Relaxed structures from a DFT study of randomly placed interstitial C atoms in Nb (Im-3m); 6.0 per 100 lattice sites

They can include metastable forms, forms that only their symmetry keeps from distorting, and reference structures, such as a clean host or a free molecule. Many lattices were held, and may come from another functional. Learned potentials proposed many of the starting structures, and made any amorphous part.

A periodic cell (12 C and 200 Nb atoms), relaxed in PBEsol with the lattice free:
212
Lattice="-3.3218 -6.6161 -13.3062 3.3254 -13.2244 6.6482 -14.9437 -1.6482 4.9856" pbc="T T T"
C -3.325 -8.259 -11.73
Nb -5.364 -8.238 -11.701
Nb -3.313 -9.849 -10.174
Nb -3.334 -6.659 -10.16
Nb -6.706 -6.576 -9.952
Nb -6.676 -9.858 -9.933
Nb -1.572 -11.496 -8.386
Nb -14.885 -8.187 -8.431
Nb -4.951 -8.243 -8.368
Nb -5.06 -5.058 -8.36
Nb -1.643 -14.785 -8.264
Nb -4.897 -11.487 -8.286
Nb -11.562 -8.226 -8.321
Nb -8.276 -8.236 -8.27
Nb -8.303 -11.497 -8.242
Nb -11.574 -11.553 -7.945
Nb -16.225 -9.835 -6.841
Nb -6.621 -13.201 -6.655
Nb -6.577 -9.892 -6.662
Nb -13.185 -9.758 -6.731
Nb -3.247 -9.843 -6.691
C -1.696 -8.237 -6.651
Nb -3.296 -6.7 -6.715
Nb -6.624 -6.64 -6.667
Nb -13.264 -6.542 -6.67
Nb -6.675 -16.528 -6.597
Nb -3.305 -16.485 -6.63
Nb -9.84 -13.186 -6.599
Nb -3.307 -13.169 -6.642
Nb -9.887 -9.843 -6.57
Nb -9.975 -6.585 -6.644
Nb -14.78 -11.633 -5.484
Nb -4.994 -11.577 -5.072
Nb -14.839 -8.15 -5.091
Nb -8.315 -18.195 -4.963
Nb -1.69 -18.16 -5.019
Nb -5.022 -18.135 -4.972
C -11.642 -16.531 -4.962
Nb -14.927 -14.863 -5.012
Nb -8.325 -14.872 -4.969
Nb -5.011 -14.879 -5.035
Nb -1.662 -14.879 -5.012
Nb -11.592 -14.483 -4.967
Nb -8.275 -11.562 -4.957
Nb -1.722 -11.602 -4.988
Nb -8.263 -8.254 -4.999
Nb -4.975 -8.26 -5.004
Nb -11.567 -8.226 -4.968
Nb -8.339 -4.969 -5.029
Nb -5.045 -5.001 -5.009
Nb -1.789 -4.99 -4.956
Nb -11.562 -11.468 -4.918
Nb -1.729 -8.157 -4.584
Nb -16.46 -10.01 -3.721
Nb -9.923 -19.985 -3.388
Nb -3.42 -16.585 -3.394
Nb -0.005 -16.616 -3.402
Nb -13.222 -16.48 -3.384
Nb -10.058 -16.546 -3.368
Nb -6.679 -13.285 -3.398
C -14.9 -11.542 -3.446
Nb -13.317 -9.917 -3.371
Nb -6.655 -9.909 -3.386
Nb -16.691 -6.685 -3.448
Nb -9.899 -6.661 -3.385
Nb -6.594 -6.648 -3.368
Nb -6.67 -3.324 -3.392
Nb -3.372 -3.334 -3.36
Nb -6.619 -19.775 -3.268
Nb -6.731 -16.516 -3.311
Nb -3.24 -13.278 -3.317
Nb -0.1 -13.218 -3.254
Nb -13.349 -13.101 -3.282
Nb -9.934 -9.919 -3.286
Nb -3.366 -9.874 -3.346
Nb -13.301 -6.546 -3.31
Nb -9.943 -13.155 -3.224
Nb -3.367 -6.564 -3.216
Nb -4.981 -11.592 -2.042
Nb -8.175 -4.966 -1.81
Nb -15.451 -4.948 -1.769
Nb -11.647 -18.155 -1.677
Nb -5.037 -18.187 -1.659
Nb -14.959 -18.148 -1.667
Nb -1.734 -15.288 -1.701
Nb -5.041 -14.912 -1.7
C -1.729 -13.23 -1.665
Nb -8.193 -8.374 -1.744
Nb -15.055 -8.319 -1.735
C -13.386 -4.964 -1.736
Nb -4.94 -4.985 -1.688
Nb -1.707 -1.653 -1.712
Nb -8.327 -18.158 -1.638
Nb -8.345 -14.871 -1.633
Nb -14.942 -14.813 -1.646
Nb -11.622 -14.85 -1.636
Nb -8.28 -11.603 -1.637
Nb -11.616 -11.509 -1.623
Nb -1.627 -11.176 -1.612
Nb -4.913 -8.301 -1.609
Nb -11.584 -8.209 -1.615
Nb -11.331 -5.087 -1.603
Nb -1.651 -4.972 -1.648
C 0.084 -9.8 -1.543
Nb -1.531 -8.237 -1.493
Nb -15.043 -11.419 -1.422
Nb -13.259 -19.782 -0.057
Nb -3.374 -13.2 -0.105
Nb -9.495 -6.754 -0.067
Nb -6.475 -6.73 -0.072
Nb -13.605 -6.501 -0.136
Nb -6.498 -3.304 -0.134
Nb -3.32 -3.327 -0.079
Nb -0.134 -16.659 -0.004
Nb -3.434 -16.604 0.005
Nb -13.307 -16.507 -0.044
Nb -9.995 -16.5 0.004
Nb -6.703 -16.502 -0.003
Nb -0.173 -13.259 -0.048
Nb -13.214 -13.247 -0.008
Nb -9.962 -13.221 0.042
Nb -6.577 -13.191 0.02
C -4.956 -11.617 0.01
Nb -6.549 -10.043 0.024
Nb -9.892 -9.946 0.023
Nb -13.203 -9.796 0.023
C -11.554 -6.643 -0.012
Nb -9.923 -3.226 0.011
Nb 0.019 -3.218 -0.027
Nb -0.028 -0.03 0.004
Nb -3.41 -10.003 0.143
Nb -3.282 -6.604 0.07
Nb 0.066 -6.548 0.052
Nb 0.033 -9.898 0.503
Nb -8.129 -4.926 1.268
Nb -14.866 -11.54 1.398
Nb -11.575 -5.039 1.521
Nb -11.67 -18.136 1.628
Nb -1.742 -14.96 1.628
Nb -11.686 -14.865 1.641
Nb -11.56 -8.207 1.576
Nb -4.941 -4.924 1.611
Nb -1.605 -4.876 1.63
Nb -4.964 -1.598 1.64
Nb -8.313 -18.158 1.661
Nb -8.345 -14.887 1.677
Nb -5.06 -14.92 1.66
Nb 1.527 -14.875 1.675
Nb -1.684 -11.708 1.719
Nb -8.322 -11.593 1.739
Nb -11.587 -11.545 1.682
Nb -8.163 -8.343 1.72
Nb -15.054 -4.946 1.672
Nb -7.884 -1.673 1.653
Nb 1.657 -11.619 1.756
Nb -4.87 -8.324 1.809
Nb -14.903 -8.204 1.766
Nb -1.727 -8.187 1.86
Nb -5.066 -11.692 2.06
Nb -13.425 -16.483 3.246
Nb -13.232 -6.638 3.244
Nb -9.791 -6.548 3.237
Nb -9.797 -3.343 3.2
Nb -6.644 -16.53 3.283
Nb -10.028 -13.272 3.327
Nb -0.014 -13.266 3.302
Nb -6.638 -6.541 3.346
Nb 0.031 -6.531 3.343
C -8.229 -4.957 3.317
Nb -13.34 -3.359 3.281
Nb -10.029 -16.592 3.357
Nb -3.317 -13.362 3.371
Nb -6.743 -13.302 3.443
Nb -13.37 -13.139 3.379
Nb -13.282 -9.946 3.399
Nb -9.954 -9.925 3.371
C -3.324 -8.245 3.409
Nb -3.294 -6.202 3.365
Nb -6.615 -3.394 3.374
Nb -3.271 -10.292 3.464
Nb -6.657 -9.916 3.48
Nb 0.007 -9.905 3.467
Nb -11.54 -5.008 4.773
Nb -1.636 -14.899 4.939
Nb -11.59 -8.303 4.924
Nb -11.729 -14.893 4.974
Nb -8.352 -14.936 4.966
Nb -4.985 -14.906 4.977
Nb -11.627 -11.592 5.033
Nb -8.362 -11.596 5.022
Nb 1.643 -11.524 5.006
Nb -8.231 -8.275 5.017
Nb -4.881 -8.263 4.989
Nb -1.713 -8.221 4.98
Nb -5.019 -11.646 5.123
Nb -1.61 -11.628 5.079
Nb -10.095 -16.645 6.507
Nb -9.948 -6.722 6.503
Nb -13.255 -6.636 6.512
Nb -10.092 -13.286 6.581
Nb -3.27 -13.177 6.636
Nb -0.032 -13.15 6.597
Nb -6.637 -13.362 6.706
Nb -9.885 -9.932 6.739
Nb -6.724 -9.958 6.783
Nb -13.215 -9.86 6.759
Nb -8.68 -14.979 8.283
Nb -11.714 -14.883 8.329
C -6.62 -14.944 8.31
Nb -8.355 -11.964 8.332
Nb -11.642 -11.549 8.357
Nb -10.065 -13.216 10.021

A periodic cell (12 C and 200 Nb atoms), relaxed in PBEsol with the lattice free:
212
Lattice="-0.0276 -6.5827 -13.1697 -13.3667 -6.6507 3.2993 -6.6795 13.268 -6.6502" pbc="T T T"
Nb -8.376 5.041 -18.112
Nb -13.422 0.049 -16.501
Nb -10.157 0.137 -16.477
Nb -6.811 0.198 -16.53
Nb -6.703 3.32 -16.532
Nb -13.365 3.394 -16.483
Nb -6.706 6.608 -16.505
Nb -16.661 -0.045 -16.43
Nb -10.098 3.447 -16.442
Nb -5.085 -1.624 -14.858
Nb -11.732 1.726 -14.856
Nb -18.373 -1.651 -14.789
Nb -15.051 -1.636 -14.785
Nb -11.787 -1.518 -14.796
Nb -8.41 -1.545 -14.833
Nb -18.383 1.626 -14.849
Nb -15.036 1.648 -14.847
Nb -8.401 1.729 -14.837
Nb -5.033 1.699 -14.81
Nb -11.698 5.037 -14.833
Nb -8.365 5.019 -14.826
Nb -5.036 4.987 -14.781
C -8.391 -4.931 -13.175
Nb -9.986 -3.34 -13.161
Nb -6.829 -3.303 -13.185
Nb -3.493 -3.244 -13.162
Nb -16.748 -0.013 -13.19
Nb -13.392 0.023 -13.199
Nb -10.051 0.036 -13.21
Nb -6.718 -0.001 -13.239
Nb -3.385 -0.02 -13.195
Nb -16.735 3.26 -13.225
Nb -13.353 3.309 -13.24
Nb -6.707 3.326 -13.207
Nb -10.018 3.364 -13.202
Nb -6.728 6.637 -13.212
Nb -10.012 6.664 -13.194
Nb -6.698 9.93 -13.248
Nb -3.406 -6.57 -13.117
Nb -6.745 -6.426 -13.138
Nb -13.243 -6.598 -13.011
Nb -16.708 -3.233 -13.036
Nb -13.295 -3.227 -13.049
Nb -5.061 -1.655 -11.569
Nb -18.431 1.615 -11.589
Nb -5.072 1.59 -11.594
Nb -15.092 1.662 -11.601
Nb -11.7 1.671 -11.615
Nb -8.361 1.677 -11.562
Nb -15.06 4.965 -11.616
Nb -11.694 5.002 -11.609
Nb -8.322 4.995 -11.551
Nb -8.348 8.305 -11.575
Nb -15.069 -8.298 -11.494
Nb -11.672 -8.317 -11.493
Nb -8.312 -8.228 -11.495
Nb -5 -8.174 -11.493
Nb -11.682 -4.991 -11.481
Nb -1.732 -4.975 -11.531
Nb -5.067 -4.898 -11.516
Nb -15.057 -1.658 -11.487
Nb -1.734 -1.723 -11.515
Nb -11.725 -1.638 -11.532
Nb -8.39 -1.625 -11.531
Nb -4.971 4.959 -11.503
Nb -15.026 -4.987 -11.423
Nb -8.385 -4.939 -11.128
Nb -13.471 3.299 -10.058
Nb -10.023 0.046 -9.983
Nb -13.45 0.051 -9.994
Nb -16.774 3.344 -9.978
Nb -10.009 3.299 -10.001
Nb -13.379 -10.036 -9.881
Nb -13.424 -6.773 -9.857
Nb -10.021 -6.744 -9.868
Nb -3.365 -6.58 -9.86
Nb -3.384 -3.318 -9.892
Nb -3.359 -0.094 -9.891
Nb -16.763 -0.008 -9.93
Nb -6.713 -0.001 -9.935
Nb -3.335 2.912 -9.885
Nb -6.673 3.308 -9.916
Nb -13.304 6.705 -9.93
Nb -10.104 6.688 -9.9
Nb -6.719 6.667 -9.911
Nb -6.662 10.002 -9.897
Nb -9.946 -9.933 -9.821
Nb -6.645 -6.618 -9.808
Nb -16.706 -3.367 -9.848
Nb -13.313 -3.368 -9.793
Nb -10.167 -3.277 -9.763
Nb -6.699 -3.254 -9.832
Nb -11.81 1.634 -8.358
Nb -15.107 1.737 -8.414
Nb -11.811 4.68 -8.418
Nb -15.084 5.043 -8.352
Nb -4.942 5.052 -8.398
C -11.736 6.734 -8.358
Nb -5.037 -1.675 -8.261
Nb -8.388 -1.595 -8.286
Nb -11.757 -1.31 -8.265
Nb -5.014 1.547 -8.263
Nb -18.486 1.725 -8.337
Nb -8.388 4.929 -8.276
Nb -18.354 5.003 -8.299
Nb -8.374 8.329 -8.288
Nb -5.07 8.391 -8.251
Nb -11.678 8.783 -8.342
Nb -11.701 -8.412 -8.185
Nb -8.334 -8.33 -8.204
Nb -11.709 -5.417 -8.193
Nb -15.009 -5.106 -8.248
Nb -8.388 -5.004 -8.156
Nb -1.701 -4.986 -8.241
Nb -5.027 -4.946 -8.217
C -11.744 -3.363 -8.199
Nb -15.146 -1.681 -8.211
Nb -1.678 -1.706 -8.229
Nb -8.38 1.745 -8.228
Nb -13.324 6.705 -6.769
Nb -10.202 6.653 -6.781
Nb -13.332 -3.387 -6.653
Nb -13.465 0.004 -6.678
Nb -6.683 0.021 -6.68
Nb -16.813 0.363 -6.701
Nb -6.35 3.323 -6.69
Nb -16.78 3.433 -6.708
Nb -13.493 3.388 -6.718
C -8.389 3.383 -6.685
Nb -16.585 6.629 -6.66
Nb -13.414 -10.026 -6.597
Nb -6.684 -6.618 -6.555
Nb -10.131 -3.349 -6.632
Nb -6.706 -3.298 -6.644
Nb -3.334 -3.323 -6.618
C -16.708 -1.689 -6.634
Nb -10.052 0.016 -6.615
Nb -3.298 0.011 -6.616
Nb -10.442 3.308 -6.641
Nb -3.302 3.446 -6.574
Nb -6.783 6.79 -6.605
Nb -10.002 10.113 -6.644
Nb -13.412 -6.774 -6.519
Nb -9.991 -6.754 -6.52
Nb -6.65 9.937 -6.536
Nb -15.025 1.752 -5.307
Nb -8.374 -1.726 -5.095
Nb -15.125 -1.631 -5.07
Nb -8.558 1.81 -5.095
Nb -8.434 5 -5.14
Nb -8.352 -5.003 -4.988
Nb -4.979 -4.906 -4.98
Nb -11.793 -1.737 -5.014
Nb -1.567 -1.702 -4.989
Nb -4.963 -1.547 -4.974
Nb -18.324 4.996 -4.972
Nb -15.06 4.991 -4.977
C -3.315 5.044 -5.004
Nb -11.858 5.104 -5.028
Nb -5.363 5.096 -4.978
C -6.713 8.332 -4.973
Nb -11.768 8.383 -4.99
Nb -8.763 8.356 -4.993
Nb -11.71 -8.344 -4.92
Nb -14.993 -5.088 -4.889
Nb -11.694 -5.056 -4.91
Nb -11.765 1.637 -4.941
Nb -4.961 1.626 -4.938
Nb -14.939 8.292 -4.949
Nb -4.658 8.324 -4.927
Nb -6.646 -3.278 -3.48
Nb -7.006 0.023 -3.514
C -10.163 1.678 -3.47
Nb -13.352 -3.409 -3.373
Nb -3.239 -3.225 -3.366
Nb -2.92 0.038 -3.401
Nb -13.408 0.128 -3.375
C -4.971 0.052 -3.381
Nb -6.758 3.407 -3.366
Nb -3.381 3.436 -3.425
Nb -10.162 3.745 -3.383
Nb -13.324 -6.678 -3.255
Nb -9.991 -6.6 -3.297
Nb -9.994 -3.351 -3.252
Nb -10.074 -0.383 -3.322
Nb -16.561 0.027 -3.279
C -15.031 1.668 -3.25
Nb -16.595 3.277 -3.325
Nb -13.456 3.298 -3.302
Nb -3.307 6.531 -3.287
Nb -8.486 1.764 -2.062
Nb -4.905 -1.458 -1.774
Nb -5.097 1.622 -1.803
Nb -14.933 -4.904 -1.7
Nb -8.286 -4.928 -1.664
Nb -7.902 -1.69 -1.652
Nb -11.623 1.683 -1.725
Nb -11.613 -4.996 -1.619
Nb -11.971 -1.724 -1.619
C -9.948 -1.735 -1.604
Nb -14.67 -1.639 -1.64
Nb -1.591 -1.638 -1.603
Nb -1.999 1.715 -1.589
Nb -14.928 1.664 -1.208
Nb -9.911 -3.248 -0.052
Nb -9.889 -0.006 -0.103
Nb -13.266 -6.562 0.115
Nb -6.615 -3.24 0.105
Nb -13.3 -3.456 0.163
C -13.307 -5.032 1.716
Nb -11.251 -5.012 1.707
Nb -13.322 -6.625 3.273

A periodic cell (12 C and 200 Nb atoms), relaxed in PBEsol with the lattice free:
212
Lattice="0.009 13.1998 6.6335 0.0102 6.6169 -13.3009 -16.634 -0.0138 0.0058" pbc="T T T"
Nb -9.987 6.639 -13.222
Nb -0.095 6.625 -13.247
Nb -8.306 8.266 -11.655
Nb -4.937 8.272 -11.745
Nb -11.644 8.302 -11.604
Nb -1.653 8.255 -11.624
Nb -15.011 8.373 -11.592
Nb -6.683 6.535 -10.137
Nb -3.287 6.516 -10.061
Nb -3.244 9.901 -10.055
Nb -9.968 6.573 -10.013
Nb -6.617 9.848 -10.021
Nb -13.332 9.921 -9.986
Nb 0.005 9.903 -9.975
Nb -3.302 13.205 -9.967
Nb -0.033 6.642 -9.882
Nb -13.257 6.669 -9.928
Nb -10.036 9.815 -9.931
Nb -6.562 13.12 -9.912
Nb -10.107 13.164 -9.932
Nb -4.938 8.186 -8.741
Nb -1.657 4.818 -8.397
Nb -8.323 4.899 -8.386
Nb -8.287 8.184 -8.421
Nb -5 11.416 -8.373
Nb -14.9 11.461 -8.39
Nb -14.861 14.883 -8.372
Nb -11.61 4.912 -8.321
Nb -14.907 4.954 -8.266
Nb -5.05 4.957 -8.342
Nb -14.987 8.215 -8.282
Nb -11.66 8.196 -8.311
Nb -1.653 8.222 -8.313
Nb -11.658 11.476 -8.309
Nb -1.615 11.605 -8.288
Nb -11.622 14.827 -8.328
Nb -5.018 14.815 -8.316
C -8.354 16.446 -8.287
Nb -8.348 11.389 -8.219
Nb -8.378 14.378 -8.242
Nb -1.66 14.78 -8.242
Nb -9.985 6.513 -6.753
Nb -6.522 6.623 -6.762
Nb -16.245 13.103 -6.75
Nb -3.307 3.345 -6.677
Nb -6.665 3.359 -6.682
C -4.93 8.216 -6.68
Nb -13.309 9.794 -6.66
Nb -6.519 9.771 -6.692
Nb -3.363 9.807 -6.679
Nb -10.026 9.856 -6.673
Nb -0.002 9.856 -6.659
Nb -13.179 13.087 -6.719
Nb -3.688 13.142 -6.713
C -1.649 13.2 -6.659
Nb -9.93 16.498 -6.729
Nb -6.751 16.495 -6.729
Nb -3.375 16.474 -6.669
Nb -3.259 19.773 -6.662
Nb -13.31 6.531 -6.632
Nb -3.356 6.65 -6.647
Nb -0.012 6.575 -6.629
Nb -6.704 13.025 -6.568
Nb -10.029 13.097 -6.553
Nb -16.473 16.469 -6.587
Nb -13.26 16.544 -6.612
Nb -8.307 8.219 -5.368
Nb -8.317 4.981 -5.11
Nb -1.598 11.579 -5.118
Nb -5.169 14.829 -5.057
Nb -1.595 14.848 -5.07
C -14.804 16.519 -5.082
Nb -8.324 18.172 -5.072
Nb -5.025 18.183 -5.116
Nb -14.968 4.909 -5.01
Nb -11.671 4.907 -5.044
Nb -4.931 5.027 -5.025
Nb -1.62 4.985 -5.029
Nb -14.965 8.186 -4.976
Nb -11.63 8.194 -5.023
Nb -14.896 11.376 -4.985
Nb -5.063 11.447 -4.97
Nb -11.626 11.468 -4.997
Nb -14.802 14.458 -4.993
Nb -11.593 14.816 -5.007
Nb -8.367 14.795 -4.973
Nb -11.614 18.199 -4.984
Nb -14.916 18.565 -4.973
Nb -1.664 8.28 -4.949
Nb -8.335 11.487 -4.936
Nb -1.663 18.056 -4.932
Nb -4.97 8.251 -4.612
Nb -3.359 13.196 -3.719
Nb -10.062 3.417 -3.49
Nb -0.024 3.392 -3.404
Nb -3.218 3.45 -3.39
Nb -9.955 6.717 -3.402
Nb -13.203 13.075 -3.358
C -1.653 16.427 -3.38
Nb -16.229 16.467 -3.413
Nb -13.245 16.482 -3.424
Nb -9.981 16.478 -3.378
Nb -6.743 16.481 -3.405
Nb -3.713 16.466 -3.39
Nb -13.357 3.244 -3.251
Nb -6.56 3.417 -3.343
Nb -16.618 6.626 -3.32
Nb -13.292 6.551 -3.339
Nb -6.721 6.708 -3.317
C -8.33 8.27 -3.316
Nb -13.274 9.824 -3.328
Nb -9.92 9.831 -3.306
Nb -16.621 9.855 -3.321
Nb -16.619 13.106 -3.341
Nb -9.944 13.141 -3.306
Nb -6.671 13.142 -3.292
Nb -3.276 6.649 -3.23
Nb -6.758 9.867 -3.217
Nb -3.302 9.974 -3.246
Nb -8.338 5.027 -2.024
Nb -1.746 14.834 -1.815
Nb -1.645 1.697 -1.657
Nb -8.623 1.803 -1.704
Nb -4.543 1.787 -1.66
Nb -14.982 5 -1.67
Nb -11.668 4.996 -1.69
Nb -1.658 5.052 -1.662
Nb -14.951 8.237 -1.655
Nb -15.028 11.46 -1.72
Nb -11.591 11.489 -1.709
Nb -1.719 11.66 -1.685
C -3.325 13.234 -1.666
Nb -14.947 14.804 -1.721
Nb -11.551 14.84 -1.738
Nb -8.28 14.819 -1.693
Nb -15.418 1.701 -1.618
Nb -11.351 1.729 -1.643
C -13.382 1.775 -1.553
C -6.591 1.887 -1.627
Nb -4.944 5.066 -1.646
Nb -11.66 8.257 -1.643
Nb -1.65 8.345 -1.629
Nb -8.278 11.533 -1.565
Nb -4.894 11.638 -1.563
Nb -4.974 14.755 -1.636
Nb -4.994 8.347 -1.539
Nb -8.329 8.285 -1.263
Nb -13.307 13.165 -0.398
Nb -6.594 0.198 -0.096
Nb -6.715 3.413 -0.087
Nb -9.954 13.202 -0.058
Nb -16.587 16.482 -0.071
Nb -13.282 16.458 -0.054
Nb -9.957 16.468 -0.076
Nb -13.278 0.162 0.013
Nb -13.324 3.334 -0.037
Nb -3.272 3.421 0.04
Nb -0.063 3.427 0.05
C -8.307 4.997 0.036
Nb -13.296 6.626 -0.01
Nb -3.341 6.682 0.027
Nb 0.005 6.671 -0.01
Nb -13.328 9.898 -0.013
Nb 0.004 9.909 0.021
Nb -16.61 13.19 -0.021
Nb -6.629 13.243 0.035
Nb -9.93 3.471 0.084
Nb -9.956 6.546 0.076
Nb -6.699 6.532 0.092
Nb -10.04 9.912 0.104
Nb -3.277 9.942 0.068
Nb -6.616 9.917 0.156
Nb -3.264 13.253 0.382
Nb -14.994 4.999 1.646
Nb -11.713 11.612 1.645
Nb -14.903 14.764 1.607
Nb -11.722 14.773 1.622
Nb -8.353 14.947 1.567
Nb -1.544 14.924 1.642
Nb -4.922 15.031 1.615
Nb -11.664 4.977 1.688
Nb -4.965 4.964 1.685
Nb -1.662 5.005 1.676
Nb -4.933 8.226 1.696
Nb -14.98 8.291 1.666
Nb -11.697 8.288 1.672
Nb -1.642 8.29 1.712
Nb -1.595 11.523 1.736
Nb -14.9 11.595 1.673
Nb -8.263 11.586 1.731
C -13.309 13.176 1.656
Nb -8.378 8.177 1.754
Nb -5.057 11.531 1.778
Nb -8.331 4.93 2.083
Nb -10.012 13.2 3.211
Nb -16.606 6.611 3.311
Nb -13.322 6.612 3.284
C -6.645 11.648 3.311
Nb -0.018 13.146 3.289
Nb -3.235 13.195 3.333
Nb -6.568 13.699 3.31
Nb -13.278 9.92 3.361
Nb -9.932 9.864 3.418
Nb -3.334 9.884 3.366
Nb 0.006 9.91 3.385
Nb -6.776 9.598 3.462
Nb -13.333 13.258 3.706
Nb -5.036 11.562 4.917
Nb -8.213 11.882 4.869
Nb -1.694 11.498 5.024
Nb -11.563 11.562 5.012
Nb -14.997 11.53 5.056
